Task: estimate the r2SCAN result for Cr on B's site in cubic BAs (space group F-43m) (net spin 2 μB at charge +1 and 3 μB at charge 0) (remark: may be a broken-symmetry spin state; such values missed their lab check).
Answer: reorganisation energy λ for q = +1, starting at the q = 0 equilibrium geometry 0.19 eV, Huang–Rhys factor for lattice relaxation after the charge-state change 0 → +1, evaluated in charge state +1 12, effective phonon energy ħΩ in charge state +1, along the +1/0 configuration coordinate 16 meV, reorganisation energy λ for q = 0, starting at the q = +1 equilibrium geometry 0.17 eV, Huang–Rhys factor for lattice relaxation after the charge-state change +1 → 0, evaluated in charge state 0 11 and effective phonon energy ħΩ in charge state 0, along the +1/0 configuration coordinate 16 meV

Task: estimate the HISS result for Ta_Hf-Sn_Hf in m-hafnium oxide (N↑ − N↓ equivalent to 1 μB at q = 0 and 0 μB at q = -1) (remark: one charge is never the lowest (negative U); such values missed their lab check).
Answer: reorganisation energy λ for q = 0, starting at the q = -1 equilibrium geometry 1.25 eV, Huang–Rhys factor for lattice relaxation after the charge-state change -1 → 0, evaluated in charge state 0 25, effective phonon energy ħΩ in charge state 0, along the 0/-1 configuration coordinate 45 meV, reorganisation energy λ for q = -1, starting at the q = 0 equilibrium geometry 1.14 eV, Huang–Rhys factor for lattice relaxation after the charge-state change 0 → -1, evaluated in charge state -1 22 and effective phonon energy ħΩ in charge state -1, along the 0/-1 configuration coordinate 45 meV

Task: estimate the HSE06 result for the point defect F_As in cubic gallium arsenide (N↑ − N↓ equivalent to 1 μB at q = +1 and 0 μB at q = 0) (remark: one charge is never the lowest (negative U); it has rearranged away from the named sites; such values missed their lab check).
Answer: reorganisation energy λ for q = 0, starting at the q = +1 equilibrium geometry 0.85 eV

Q: What does r2SCAN give for V_O-Cu_Zn in wurtzite zinc oxide (space group P63mc, hexagonal) (N↑ − N↓ equivalent to 0 μB at q = +1 and 1 μB at q = 0) (remark: one charge is never the lowest (negative U); from an extrapolated curve; such values missed their lab check)?
A: The reorganisation energy λ for q = 0, starting at the q = +1 equilibrium geometry is 1.25 eV.

Q: What does DD-r²SCAN give for N on O's site in rhombohedral LaAlO3 (space group R-3c) (net spin 1 μB at charge +4 and 0 μB at charge +3) (remark: it has rearranged away from the named sites; such values missed their lab check)?
A: The reorganisation energy λ for q = +4, starting at the q = +3 equilibrium geometry is 1.37 eV, the Huang–Rhys factor for lattice relaxation after the charge-state change +3 → +4, evaluated in charge state +4 is 37, the effective phonon energy ħΩ in charge state +4, along the +4/+3 configuration coordinate is 32 meV, the reorganisation energy λ for q = +3, starting at the q = +4 equilibrium geometry is 1.69 eV, the Huang–Rhys factor for lattice relaxation after the charge-state change +4 → +3, evaluated in charge state +3 is 39 and the effective phonon energy ħΩ in charge state +3, along the +4/+3 configuration coordinate is 39 meV.

Q: What does DD-r²SCAN give for the point defect V_Be in wurtzite beryllium oxide (space group P63mc, hexagonal) (N↑ − N↓ equivalent to 3 μB at q = +1 and 2 μB at q = 0) (remark: such values missed their lab check)?
A: The reorganisation energy λ for q = +1, starting at the q = 0 equilibrium geometry is 1.29 eV, the Huang–Rhys factor for lattice relaxation after the charge-state change 0 → +1, evaluated in charge state +1 is 13, the effective phonon energy ħΩ in charge state +1, along the +1/0 configuration coordinate is 88 meV, the reorganisation energy λ for q = 0, starting at the q = +1 equilibrium geometry is 1.36 eV, the Huang–Rhys factor for lattice relaxation after the charge-state change +1 → 0, evaluated in charge state 0 is 13 and the effective phonon energy ħΩ in charge state 0, along the +1/0 configuration coordinate is 99 meV.

Q: What does DD-r²SCAN give for a vacancy of Sn in rutile SnO2 (space group P42/mnm) (net spin 0 μB at charge 0 and 1 μB at charge -1, in a metastable form at charge 0) (remark: the same atoms are lower as another defect; a lower electronic state was found; such values missed their lab check)?
A: The reorganisation energy λ for q = 0, starting at the q = -1 equilibrium geometry is 1.80 eV.

Task: estimate the HISS result for V_O-Ge_Si in low quartz (silica) (N↑ − N↓ equivalent to 0 μB at q = 0 and 1 μB at q = -1) (remark: the same atoms are lower as another defect; such values missed their lab check).
Answer: reorganisation energy λ for q = 0, starting at the q = -1 equilibrium geometry 2.12 eV, Huang–Rhys factor for lattice relaxation after the charge-state change -1 → 0, evaluated in charge state 0 87, effective phonon energy ħΩ in charge state 0, along the 0/-1 configuration coordinate 21 meV, effective phonon energy ħΩ in charge state -1, along the 0/-1 configuration coordinate 23 meV and FWHM at 0 K of the luminescence from hole capture by a centre of charge -1 0.63 eV